DFT results

compound; space group; theory; result
Li2CuAs; F-43m; DFT-HSE06; theoretical VBM–CBM gap 1.43 eV
LiBaBi; P63/mmc; DFT-r2SCAN; "ρ 5.81 g/cm³; cohesive energy Ec 3.00 eV/atom"
ScTi3Cl8; P2; r2SCAN+U+rVV10; "ρ 2.89 g/cm³; formation energy ΔEcp relative to the most competing phases 38 meV/atom"
Mg4Pd7As6; Im-3m; DFT-PBE; theoretical VBM–CBM gap 0.00 eV